DFT results

Compound & Symmetry & Method & Result \\
\hline
SrCaIr2N2 & P-4m2 & r2SCAN meta-GGA & absorptive part of the interband relative permittivity at 3 eV 8.2; absorptive part of the interband relative permittivity at 5 eV 3.6 \\
Y5AlS4 & I4/m & r2SCAN meta-GGA & absorptive part of the interband relative permittivity at 0.5 eV 33; absorptive part of the interband relative permittivity at 0.75 eV 22; absorptive part of the interband relative permittivity at 1 eV 13; absorptive part of the interband relative permittivity at 1.25 eV 13; absorptive part of the interband relative permittivity at 1.5 eV 13; absorptive part of the interband relative permittivity at 2 eV 9.2 \\
Zr2TiPd4P4 & Pm & r2SCAN meta-GGA & absorptive part of the interband relative permittivity at 0.5 eV 22; absorptive part of the interband relative permittivity at 0.75 eV 28; absorptive part of the interband relative permittivity at 1 eV 30; absorptive part of the interband relative permittivity at 1.25 eV 26; absorptive part of the interband relative permittivity at 1.5 eV 26; absorptive part of the interband relative permittivity at 2 eV 23 \\
ScZrZn2Ga2 & P-3m1 & r2SCAN meta-GGA & absorptive part of the interband relative permittivity at 0.5 eV 40; absorptive part of the interband relative permittivity at 0.75 eV 42; absorptive part of the interband relative permittivity at 1 eV 31; absorptive part of the interband relative permittivity at 1.25 eV 26; absorptive part of the interband relative permittivity at 1.5 eV 22; absorptive part of the interband relative permittivity at 2 eV 17 \\
ScNi2Si & P6_3/mmc & r2SCAN meta-GGA & absorptive part of the interband relative permittivity at 3 eV 10; absorptive part of the interband relative permittivity at 5 eV 8.9 \\
Hf4Ni2S & C2/m & r2SCAN meta-GGA & absorptive part of the interband relative permittivity at 0.5 eV 46; absorptive part of the interband relative permittivity at 0.75 eV 37; absorptive part of the interband relative permittivity at 1 eV 36; absorptive part of the interband relative permittivity at 1.25 eV 34; absorptive part of the interband relative permittivity at 1.5 eV 27; absorptive part of the interband relative permittivity at 2 eV 18 \\
Pd6AuAs & C2/m & r2SCAN meta-GGA & absorptive part of the interband relative permittivity at 3 eV 11; absorptive part of the interband relative permittivity at 5 eV 6.1 \\
La2Ru2In & C2/c & r2SCAN meta-GGA & absorptive part of the interband relative permittivity at 3 eV 16; absorptive part of the interband relative permittivity at 5 eV 7.6 \\
CaZnSn & P63/mmc & r2SCAN meta-GGA & absorptive part of the interband relative permittivity at 0.5 eV 1.6; absorptive part of the interband relative permittivity at 0.75 eV 0.12; absorptive part of the interband relative permittivity at 1 eV 2.4; absorptive part of the interband relative permittivity at 1.25 eV 51; absorptive part of the interband relative permittivity at 1.5 eV 24; absorptive part of the interband relative permittivity at 2 eV 34 \\
Y6AuSe5 & C2/m & r2SCAN meta-GGA & absorptive part of the interband relative permittivity at 0.5 eV 31; absorptive part of the interband relative permittivity at 0.75 eV 33; absorptive part of the interband relative permittivity at 1 eV 27; absorptive part of the interband relative permittivity at 1.25 eV 22; absorptive part of the interband relative permittivity at 1.5 eV 16; absorptive part of the interband relative permittivity at 2 eV 8.7 \\
Sc3Cu2In & P4/mmm & r2SCAN meta-GGA & absorptive part of the interband relative permittivity at 3 eV 11; absorptive part of the interband relative permittivity at 5 eV 9.3 \\
Y3Rh2In3 & P-62m & r2SCAN meta-GGA & absorptive part of the interband relative permittivity at 0.5 eV 101; absorptive part of the interband relative permittivity at 0.75 eV 65; absorptive part of the interband relative permittivity at 1 eV 46; absorptive part of the interband relative permittivity at 1.25 eV 32; absorptive part of the interband relative permittivity at 1.5 eV 18; absorptive part of the interband relative permittivity at 2 eV 14 \\
SrZn2Al2 & I4/mmm & r2SCAN meta-GGA & absorptive part of the interband relative permittivity at 0.5 eV 23; absorptive part of the interband relative permittivity at 0.75 eV 19; absorptive part of the interband relative permittivity at 1 eV 16; absorptive part of the interband relative permittivity at 1.25 eV 15; absorptive part of the interband relative permittivity at 1.5 eV 17; absorptive part of the interband relative permittivity at 2 eV 22 \\
SrPt2SnSb & P21/m & r2SCAN meta-GGA & absorptive part of the interband relative permittivity at 0.5 eV 43; absorptive part of the interband relative permittivity at 0.75 eV 28; absorptive part of the interband relative permittivity at 1 eV 25; absorptive part of the interband relative permittivity at 1.25 eV 22; absorptive part of the interband relative permittivity at 1.5 eV 18; absorptive part of the interband relative permittivity at 2 eV 13 \\
LaIr2Si2 & P4/nmm & r2SCAN meta-GGA & absorptive part of the interband relative permittivity at 3 eV 12; absorptive part of the interband relative permittivity at 5 eV 8.6 \\
Ca2AgAu4Al3 & P-4m2 & r2SCAN meta-GGA & absorptive part of the interband relative permittivity at 3 eV 4.2; absorptive part of the interband relative permittivity at 5 eV 5.3 \\